{"formula": "gas-phase ion-pair formation e⁻ + IrMeCl → IrCl⁻ + CH3⁺ + e⁻", "xc": "ωB97M-V//ωB97X-D3(BJ)", "remark": "not checked against measurements; a ground state's spin is unsure", "thermodynamic energy threshold E_thr at 0 K [eV]": 10.58}
{"formula": "amorphous HfO2 with 6.7×10¹⁴ OH/cm²", "case": "reaction O-H* + HfCp2Cl2 → O-Hf(C5H5)2Cl* + HCl (HfCp2Cl2 = dichlorobis(cyclopentadienyl)hafnium) at a full inhibitor layer of aniline (bound by aniline + OH* → C6H6N* + H2O; 4.2 per nm²), less one molecule per cell,, 1.19 nm² supercell, gas pressure 10 Pa", "xc": "transition-state theory on r2SCAN+rVV10", "remark": "not checked against measurements; a surface atom is drawn up, over an unknown barrier; from a constrained structure, not a true saddle; one patch of a glass that a learned potential made; with estimated vibrations", "log10 of net reaction events per site per second at 150 °C, disregarding competing reactions": -17.8, "log10 of net reaction events per site per second at 250 °C, disregarding competing reactions": -14.1, "log10 of net reaction events per site per second at 350 °C, disregarding competing reactions": -11.7}
{"formula": "gas-phase reaction Ti(MeCp)(NMe2)3 → Ti(MeCp)H(NMe2)2 + MeN=CH2", "xc": "transition-state theory on r2SCAN-D4//PBE0-D3(BJ)", "remark": "not checked against measurements", "decadic logarithm of k∞ in s⁻¹ at a temperature of 200 °C": -10.9, "decadic logarithm of k∞ in s⁻¹ at a temperature of 300 °C": -6.8, "decadic logarithm of k∞ in s⁻¹ at a temperature of 400 °C": -3.9}
{"formula": "reaction intermediate of NbF5 + AlI3 → NbF4I + AlFI2 (ligand exchange, gas phase)", "case": "singlet, both breaking and forming bonds present", "xc": "ωB97X-D3(BJ)", "r(Nb–F) of the scissile bond [Å]": 2.11, "Mayer bond index of the Nb-F bond that the reaction cleaves": 0.35, "r(Al–I) of the scissile bond [Å]": 2.60, "Mayer bond index of the Al-I bond that the reaction cleaves": 0.65, "Nb–I distance (bond formed in the reaction) [Å]": 2.88, "Mayer bond order of the Nb–I bond formed in the reaction": 0.74}
{"formula": "amorphous SiO2 with 4.1×10¹⁴ OH/cm²", "case": "reaction C5H9O2* + H2 → tBuCOOH + H* at a full inhibitor layer of pivalic acid (bound by tBuCOOH + OH* → C5H9O2* + H2O; 2.8 per nm²), 1.45 nm² supercell, gas pressure 10 Pa", "xc": "transition-state theory on HSE06-D3(BJ)//r2SCAN+rVV10", "remark": "r2SCAN+rVV10 missed its lab check on layers' densities and losses; one patch of a glass that a learned potential made; the loss may only thin the layer; the slab has a lower form", "log10 of net reaction events per site per second at 150 °C, disregarding competing reactions": -19.6, "log10 of net reaction events per site per second at 250 °C, disregarding competing reactions": -15.4, "log10 of net reaction events per site per second at 350 °C, disregarding competing reactions": -12.6, "log10 of net reaction events per site per second at 450 °C, disregarding competing reactions": -10.5}
{"formula": "metal-ferroelectric-metal stack of (001)-oriented P4mm PbTiO3 and Pt(001) electrodes at zero bias", "case": "17 cation planes thick, ending in TiO2, fcc Pt strained to fit the film, abrupt single-domain model, with Nb in place of all the outermost cations at its top interface, polarized away from the top interface, planes counted from the interface that the polarization points away from", "xc": "r2SCAN+rVV10", "remark": "not checked against measurements", "cation–anion polar displacement along the film normal in cation plane 13 [Å]": 0.35, "cation–anion polar displacement along the film normal in cation plane 14 [Å]": 0.49, "cation–anion polar displacement along the film normal in cation plane 15 [Å]": 0.35, "cation–anion polar displacement along the film normal in cation plane 16 [Å]": 0.45, "cation–anion polar displacement along the film normal in cation plane 17 [Å]": 0.44}
{"formula": "bilayer of a-Al2O3 on top of a-InGaZnO4", "case": "O vacancy with added N (charge +1; 0.1 Å into the amorphous InGaZnO4 from the interface; nearest its centre are N at 0.0 Å, O at 1.5 Å and Al at 1.9 Å) in a stack", "xc": "PBEsol on HSE06 geometries", "remark": "atoms' shifts narrowly missed their lab check; one small model of the interface; includes a wider rearrangement of the stack", "initial-state O 1s core-level shift (CLS) in binding energy due to the defect for a single atom at 3.8 Å from its centre (lower in value of 2 inequivalent sites there) [eV]": -0.06, "change in O 1s binding energy on introducing the defect (initial-state model, single atom, higher in value of 2 kinds of site 3.8 Å from the defect centre) [eV]": 0.15}
{"formula": "aqueous cleavage of the Hf-O bond of Hf(OH)3-OY(OH)2(H2O) (a cluster model of doped or mixed HfO2) by HF with H3O⁺", "case": "microsolvated by 3 additional H2O, c(preassociated etchant) = 1 mol/L, entering ligand first adds to the metal center", "xc": "LC-ωPBE-D3(BJ)/SMD//B3LYP-D4", "remark": "this method missed its lab check; the metal has fewer neighbors than in many solids, so may react far more easily than its film; the metal may hold too few waters; ωB97M-V's barriers on metals are below measured ones; forms with a further bridge, which can be much lower, were left out", "Gibbs free energy barrier at 25 °C (largest rise from the reactants or any preceding minimum) [kJ/mol]": 43.3, "log10 of the pseudo-first-order Eyring rate constant per bond in s⁻¹ at 25 °C and 1 mol/L preassociated etchant": 5.2}